First-principles data

compound; space group; method; result
Ba2SnTiO6; Fm-3m; DFT (PBEsol); "density 6.728 g/cm³; mean distance to the nearest neighbour 2.160 Å; lattice constant a 8.095 Å; mean distance from the Ba site to its 8 nearest neighbours 2.862 Å"
lanthanum bismuth iron oxide (LaBi2FeO6); R3; DFT (PBEsol); "density 8.012 g/cm³; mean distance to the nearest neighbour 2.140 Å; lattice constant a 5.910 Å; lattice constant c 14.57 Å; mean distance from the La site to its 6 nearest neighbours 2.402 Å"